Within rVV10, trigonal Hf2S3Te (space group P3m1) is found to have a density of states within about 0.2 eV of the Fermi level of 0.238 states/eV per atom, a shear modulus (Hill average) of 18.69 GPa, a Young's modulus (Hill average) of 47.66 GPa, an elastic constant C11 of 109.4 GPa, an elastic constant C12 of 24.00 GPa and an elastic constant C13 of 12.99 GPa.
B4 MgSe (under uniaxial strain of +1.5% in the [11-20] direction) was studied in DFT (PBEsol), where its energy relative to the unstrained cell equals 0.709 meV/atom and its uniaxial stress, positive in tension equals 0.584 GPa.
hexagonal Mg3CdO4 (space group P-6m2) was studied in revPBE0, where its calculated smallest direct gap equals 3.897 eV.
Within MACE-MPA-0 (machine-learned potential), trigonal CaBi2O6 (space group P-31m) ((0001)-plane biaxial strain: +1%, cell clamped out of plane) is found to have a lowest optical phonon at the zone centre (negative if imaginary) of 70.50 cm⁻¹.
Ti3Rh (space group Cmcm) was studied in DFT (PBEsol), where its density of states within about 0.2 eV of the Fermi level equals 1.025 states/eV per atom, its shear modulus (Hill average) equals 63.25 GPa, its Young's modulus (Hill average) equals 167.3 GPa, its Poisson's ratio (Hill average) equals 0.323, its longitudinal speed of sound in a polycrystal equals 5.989 km/s and its transverse speed of sound in a polycrystal equals 3.063 km/s.
orthorhombic Hf2ZrVN4 (space group Pmmm) was studied in r2SCAN+D3(BJ), where its density of states within about 0.2 eV of the Fermi level equals 0.268 states/eV per atom, its spin polarisation near the Fermi level equals -5.58 % and its largest spin moment on one atom equals 1.931 μB.
monoclinic ScMo5 (space group C2/m) (+0.75% biaxial strain parallel to (001)) was studied in HSE06 hybrid DFT, where its volume equals 16.2 Å³ per atom.
Rb3At2IBr3Cl3 (space group Cm) was studied in r2SCAN meta-GGA (remark: without LO-TO splitting), where its highest zone-center phonon frequency equals 232 cm⁻¹.
Within GW (G0W0@HSE06), monoclinic KLa2NbO6 (space group C2/m) (+3% biaxial strain parallel to (010)) is found to have a calculated band gap of 5.73 eV.
triclinic In3GaS2Te4 (space group P1) was studied in r2SCAN meta-GGA, where its volume equals 33.2 Å³ per atom.
monoclinic PbO2 (space group C2/m) was studied in rev-vdW-DF2, where its density of states within about 0.2 eV of the Fermi level equals 0.126 states/eV per atom.
Within MACE-MPA-0+D3(BJ) (machine-learned potential), trigonal Se (space group P3_121) (under uniaxial strain of +0.75% in the [1-100] direction) is found to have a lowest optical phonon at the zone centre (negative if imaginary) of 83.77 cm⁻¹.